Task: estimate the PBEsol result for GeHfO3 [Pm-3m].
Answer: softest optical mode frequency at q = 0 (negative if unstable) -233.4 cm^-1